First-principles data

When Bi3As5O12 in P1, No. 1 is calculated with r2SCAN+D4, the frequency of the lowest Γ-point optical mode is 37 cm^-1, the wavenumber of the highest vibrational mode at the Brillouin zone center with TO–LO splitting is 820 cm^-1 and the minimum principal static dielectric constant εs,min is 8.74.
When nickel niobate in P42/n, No. 86 is calculated with r2SCAN+U, the frequency of the lowest Γ-point optical mode is 77 cm^-1.
We ran r2SCAN+U on NaGdFe2Ti4O12 in P42mc, No. 105 and found that its frequency of the lowest Γ-point optical mode is 71 cm^-1.
We ran r²SCAN on TiVO4 in Aem2, No. 39 and found that its frequency of the lowest Γ-point optical mode is -64 cm^-1.
When BaAg8 in Imm2, No. 44 is calculated with GGA-PBEsol, the frequency of the lowest Γ-point optical mode is 24 cm^-1, the ω_max(Γ) without LO-TO splitting is 200 cm^-1 and the in-phase vibration frequency of Ba and its periodic replicas is 56 cm^-1.
When Ba3ZrS5 in P4/mmm is calculated with r2SCAN+rVV10, the frequency of the lowest Γ-point optical mode is 38 cm^-1, the wavenumber of the highest vibrational mode at the Brillouin zone center with TO–LO splitting is 464 cm^-1, the Δn(0) is 2.59 and the frequency of the softest polar mode is 38 cm^-1.
We ran r²SCAN on Gd2ZrO5 in Cmcm, No. 63 and found that its frequency of the lowest Γ-point optical mode is 82 cm^-1.
When HfTeO4 in Pca21, No. 29 is calculated with r2SCAN+D4, the frequency of the lowest Γ-point optical mode is 48 cm^-1, the wavenumber of the highest vibrational mode at the Brillouin zone center with TO–LO splitting is 781 cm^-1 and the out-of-plane ε0 is 18.89.
When half-Heusler TaPtGa is calculated with r²SCAN, the frequency of the lowest Γ-point optical mode is 173 cm^-1 and the ω_max(Γ) without LO-TO splitting is 201 cm^-1.
When V2Mo2O11 in R-3m, No. 166 is calculated with r2SCAN+rVV10, the frequency of the lowest Γ-point optical mode is -460 cm^-1 and the wavenumber of the highest vibrational mode at the Brillouin zone center with TO–LO splitting is 1035 cm^-1.
When Rb2NaSbSeS3 in Cm, No. 8 is calculated with r2SCAN+rVV10, the frequency of the lowest Γ-point optical mode is 53 cm^-1, the wavenumber of the highest vibrational mode at the Brillouin zone center with TO–LO splitting is 383 cm^-1 and the average frequency ω_avg of the polar lattice vibrations is 87 cm^-1.
We ran r2SCAN+D4 on cubic lithium iodide and found that its frequency of the lowest Γ-point optical mode is 134 cm^-1, its wavenumber of the highest vibrational mode at the Brillouin zone center with TO–LO splitting is 281 cm^-1 and its minimum principal static dielectric constant εs,min is 16.96.
We ran r2SCAN+U on BiVO3 in P21/c and found that its frequency of the lowest Γ-point optical mode is 30 cm^-1.
When LiGe in P4/mmm is calculated with r²SCAN, the frequency of the lowest Γ-point optical mode is 240 cm^-1 and the ω_max(Γ) without LO-TO splitting is 357 cm^-1.
We ran r2SCAN+U on CrWO5 in P4/n and found that its frequency of the lowest Γ-point optical mode is 56 cm^-1.
When LiNbO3-type nickel titanate is calculated with r2SCAN+U, the frequency of the lowest Γ-point optical mode is 197 cm^-1.
When Ti2Ta3V3O16 in P-1, No. 2 is calculated with r²SCAN, the frequency of the lowest Γ-point optical mode is -137 cm^-1.
We ran r2SCAN+U on SrCu2O3 in Cmmm, No. 65 and found that its frequency of the lowest Γ-point optical mode is 122 cm^-1.
When CuMgTiO4 in Imma is calculated with r2SCAN+U, the frequency of the lowest Γ-point optical mode is 65 cm^-1.
We ran r2SCAN+U on CaFe3Ti4O12 in Im-3 and found that its frequency of the lowest Γ-point optical mode is -39 cm^-1.
When Y3Sn2SbTe8 in C2/m, No. 12 is calculated with r2SCAN+rVV10, the frequency of the lowest Γ-point optical mode is 30 cm^-1, the wavenumber of the highest vibrational mode at the Brillouin zone center with TO–LO splitting is 191 cm^-1 and the average frequency ω_avg of the polar lattice vibrations is 55 cm^-1.
We ran r²SCAN on Ta2Zn3Al14Ge in R-3m, No. 166 and found that its frequency of the lowest Γ-point optical mode is 17 cm^-1 and its ω_max(Γ) without LO-TO splitting is 356 cm^-1.
We ran r2SCAN+rVV10 on LiCd2AlTe4 in Pmn21 and found that its frequency of the lowest Γ-point optical mode is 29 cm^-1 and its highest phonon frequency is 342 cm^-1.
When Ge3SiS8 in C2 is calculated with r2SCAN+rVV10, the frequency of the lowest Γ-point optical mode is 20 cm^-1, the wavenumber of the highest vibrational mode at the Brillouin zone center with TO–LO splitting is 564 cm^-1 and the largest principal static dielectric constant is 6.9.